Ti3In (Pm-3n) by r²SCAN → formation energy from the elements -0.18 eV/atom
intermetallic CaSn2 (P-3m1) by vdW-DF2 → formation energy from the elements -0.42 eV/atom
YCoSn2 (Cmcm) by GGA-PBEsol → formation energy from the elements -0.53 eV/atom
intermetallic Ti2Co (I4/mcm) by PET-OMat-S (machine-learned potential) → formation energy from the elements -0.27 eV/atom
intermetallic Sc3Ni2Zn (P4/mmm) by TM → formation energy from the elements -0.40 eV/atom
TiMoSi4 (F222) by rev-vdW-DF2 → formation energy from the elements -0.44 eV/atom
Ga4NP2As (R3m) by rMS-RPBEl → formation energy from the elements -0.17 eV/atom
LiSrAs (P63/mmc) by GGA-PBEsol → formation energy from the elements -1.04 eV/atom
W3NbCN3 (Pmm2) by r²SCAN → formation energy from the elements -0.53 eV/atom
In2GaAl2P5 (I-4m2) by LDA (remark: doubtful: it includes the strain energy of another functional's geometry) → formation energy from the elements -0.39 eV/atom
intermetallic MgY2Cu (P4/mmm) by LDA → formation energy from the elements -0.12 eV/atom
intermetallic SrPt2Cd3 (P6/mmm) by BEEF-vdW → formation energy from the elements -0.45 eV/atom
Zr3SSe3Te2 (P3m1) by r2SCAN+D3(BJ) → formation energy from the elements -1.45 eV/atom
L12 InPt3 by r²SCAN → formation energy from the elements -0.43 eV/atom
ordered Mn2Ga0.5Al0.5 (Cmmm) by GGA-PBEsol → formation energy from the elements -0.22 eV/atom
TaNb2N5 (Cmc21) by LDA (remark: doubtful: it includes the strain energy of another functional's geometry) → formation energy from the elements -1.17 eV/atom
NbZrSi2Sb2 (P4mm) by GGA-PBEsol → formation energy from the elements -0.60 eV/atom
AlGa5N3P3 (Cm) by rVV10 → formation energy from the elements -0.29 eV/atom
molybdenum hydride (Mo2H) (I4_1/amd) by SG4 → formation energy from the elements 0.07 eV/atom
Mg2GeO4 (Fddd) by r²SCAN → formation energy from the elements -2.48 eV/atom
intermetallic LaNi3Cu2 (P6/mmm) by HSE (remark: doubtful: it includes the strain energy of another functional's geometry) → formation energy from the elements -0.18 eV/atom [experiment: formation enthalpy = -128.3 kJ/mol (298 K)]
Al6P4AsSb (P3m1) by r²SCAN → formation energy from the elements -0.60 eV/atom
zirconium gallium carbide (Zr2GaC) (R3m) by r2SCAN+rVV10 → formation energy from the elements -0.84 eV/atom
NiSbSe (Pmn2_1) by HSE (remark: doubtful: it includes the strain energy of another functional's geometry) → formation energy from the elements -0.33 eV/atom
PbAg2Se2O8 (R-3m) by r²SCAN → formation energy from the elements -0.74 eV/atom
InCuSTe (I2_12_12_1) by PBEsol+D3 (remark: doubtful: it includes the strain energy of another functional's geometry) → formation energy from the elements -0.35 eV/atom
Mg3Cd3S4Te2 (P3m1) by r2SCAN+SOC → formation energy from the elements -1.01 eV/atom
Cs2K2OCl2 (I4/mmm) by r²SCAN → formation energy from the elements -1.79 eV/atom
lithium oxide (Li2O) (Pnma) by GGA-PBEsol → formation energy from the elements -1.81 eV/atom [experiment: Li2O (cubic, Fm-3m): formation enthalpy = -597.9 kJ/mol (298.15 K)]
zirconium molybdenum nitride (ZrMoN2) (P-6) by r2SCAN+SOC → formation energy from the elements -1.17 eV/atom
intermetallic IrRhIn2 (Pmmm) by BLYP (remark: doubtful: it includes the strain energy of another functional's geometry) → formation energy from the elements -0.03 eV/atom
ordered AgGaS0.5Se1.5 (R3m) by r2SCAN+D3(BJ) → formation energy from the elements -0.07 eV/atom